DFT results

Formula; Symmetry; Theory; Remark; Result; observed
fcc Co(110) on top of rhombohedral GeTe(112̄0); -; r2SCAN+rVV10; this method failed a lab check: work of separation; work of separation 2.56 J/m²; -
cubic NbN(100) on top of SiC(100) [F4̄3m]; -; r2SCAN+rVV10; -; "shortest distance across 2.11 Å; interface dipole -3.72 eV"; -
hexagonal BeO(101̄0)/cubic CaSe(100) heterostructure; -; r2SCAN+rVV10 with HSE06 band edges; -; "valence offset (film less substrate) -2.97 eV; conduction offset (film less substrate) 3.77 eV"; -
film of Bi(0001) on Li₂O(111); -; r2SCAN+rVV10 with HSE06 band edges; -; electron barrier 5.18 eV; -
orthorhombic P(010)/triclinic Ca₂V₂O₇(001) heterostructure; -; r2SCAN+rVV10 with HSE06 band edges; -; "valence offset (film less substrate) 3.23 eV; conduction offset (film less substrate) -0.886 eV"; -
P63/mmc Dy(0001) on P6/mmm TaB2(10-11), fit 3; -; r2SCAN+rVV10; -; "work of separation 3.22 J/m²; shortest distance across 2.55 Å; contact potential -1.19 eV"; -
tetragonal NbP(101) on top of orthorhombic RuP₂(001); -; r2SCAN+rVV10; this method failed a lab check: work of separation; work of separation 3.25 J/m²; -
hexagonal La(0001) on top of trigonal BaMg₂P₂(0001); -; r2SCAN+rVV10 with HSE06 band edges; this method failed a lab check: a barrier's change between two metals on one substrate; "electron barrier 0.0701 eV; hole barrier 1.69 eV"; -
HfO₂(010) [Pbca] on top of orthorhombic Si₂N₂O(110); -; r2SCAN+rVV10; -; "work of separation 3.03 J/m²; shortest distance across 1.65 Å; interface dipole -0.349 eV"; -
face-centered cubic Pt(111) on top of hexagonal TlInS₂(0001); -; r2SCAN+rVV10; -; "shortest distance across 2.67 Å; interface dipole 1.95 eV"; -
Cr₃FeAs₄; P2/m; r2SCAN; -; magnetic moment 0.8 μB/atom; -
cubic GaAs(110) on top of monoclinic XeF₄(102̄); -; r2SCAN+rVV10; -; "work of separation 2.70 J/m²; shortest distance across 1.73 Å; interface dipole -3.33 eV"; -
R-3m SnSb2Te4(0001) on Pnma Ca2Ge(100); -; r2SCAN+rVV10; -; "work of separation 1.27 J/m²; shortest distance across 2.69 Å; interface dipole 2.15 eV"; -
rock-salt NiO(100)/B1 MgO(100) heterostructure; -; r2SCAN+rVV10 with HSE06 band edges; -; "valence offset (film less substrate) 1.22 eV; conduction offset (film less substrate) -0.840 eV"; -
cubic Si(100)/orthorhombic RuP₂(101) heterostructure; -; r2SCAN+rVV10 with HSE06 band edges; -; "valence offset (film less substrate) 0.286 eV; conduction offset (film less substrate) 0.356 eV"; -
trigonal TiTe₂(0001) on top of hexagonal CdS(112̄0); -; r2SCAN+rVV10; -; "shortest distance across 3.45 Å; interface dipole -0.342 eV"; -
R-3m RbDyS2(11-20) on Fd-3m Si(111), fit 2; -; r2SCAN+rVV10; -; shortest distance across 2.24 Å; -
P-3m1 Nd2O2Se(0001) on R-3m SrUO4(01-12); -; r2SCAN+rVV10 with HSE06 band edges; 4f levels left out; "valence offset (film less substrate) 1.82 eV; conduction offset (film less substrate) 1.44 eV"; -
Cmcm La3TaO7(100) on Cmc21 Bi2GeO5(100); -; r2SCAN+rVV10; -; "work of separation 1.39 J/m²; shortest distance across 2.06 Å; interface dipole -3.15 eV"; -
β-Ga₂O₃/β-(In₀.₁₂₅Ga₀.₈₇₅)₂O₃, (001) orientation, at the in-plane lattice constant of β-Ga₂O₃; -; a dielectric-dependent hybrid+SOC; this method failed a lab check: barrier for holes; hole barrier from the first layer into the second -0.0103 eV; -
NbWNi₆; P4/mmm; r2SCAN; -; formation energy -0.2 eV/atom; -
bilayer with WSi₂N₄ on top of WSeTe; -; r2SCAN+rVV10; -; "binding energy 19.4 meV/Å²; spacing 3.54 Å; interface dipole -0.146 eV"; -
cubic CoSi(110) on top of hexagonal Ti₃Se₄(101̄0); -; r2SCAN+rVV10; -; shortest distance across 2.29 Å; -
tetragonal NbTe₄(100) on top of hexagonal TaB₂(101̄2), coincidence cell 4; -; r2SCAN+rVV10; -; "work of separation 1.92 J/m²; shortest distance across 2.70 Å; contact potential 0.695 eV"; -
body-centered cubic Nb(110) on top of scheelite-type SrZnF₄(101); -; r2SCAN+rVV10; this method failed a lab check: work of separation; work of separation 1.66 J/m²; -
fcc Cu(100) on top of tetragonal ZnGa₂Se₄(100); -; r2SCAN+rVV10; this method failed a lab check: work of separation; work of separation 1.12 J/m²; -
cation-ordered rock-salt Li₃NbO₄(100)/B1 KF(100) heterostructure; -; r2SCAN+rVV10 with HSE06 band edges; -; "valence offset (film less substrate) 1.89 eV; conduction offset (film less substrate) -1.03 eV"; -
Fm-3m Rb2Se(111) on R-3c Al2O3(0001); -; r2SCAN+rVV10; -; "work of separation 0.832 J/m²; shortest distance across 2.48 Å; interface dipole -2.18 eV"; -
Fd-3m LaMg2(100) on I4/mmm Ba3In2O6(001); -; r2SCAN+rVV10; this method failed a lab check: work of separation; work of separation 1.76 J/m²; -
Fm-3m GeTe(110) on Pnma LaScO3(001); -; r2SCAN+rVV10 with HSE06 band edges; -; "valence offset (film less substrate) 3.58 eV; conduction offset (film less substrate) -1.98 eV"; -
Fm-3m Ag(110) on P-43m Cu3NbSe4(110), fit 2; -; r2SCAN+rVV10 with HSE06 band edges; this method failed a lab check: a barrier's change between two metals on one substrate; "electron barrier 0.831 eV; hole barrier 1.32 eV"; -
zinc-blende InP; F-43m; r2SCAN+rVV10; -; bulk modulus 71 GPa; bulk modulus = 71.1 GPa (zincblende, single crystal, 300 K, from measured elastic constants, ultrasonic wave velocities)